Task: estimate the r²SCAN+rVV10 result for the reaction Si-O + H2 → Si-H + H-O of one molecule with one Si-O bond in phosphorus-doped oxide (PSG) with 1 P per 8 Si (Si32P4O74 cell) (for one representative 1.62 Å Si–O bond, attacked Si coordinated by 4 O, leaving O by 2 Si, Si–O–Si angle 137°) (remark: this method missed its lab check on reaction energies; the glass is a bond-switching model).
Answer: reaction energy ΔE referenced to the isolated molecule and the bare glass, negative if favorable 1.08 eV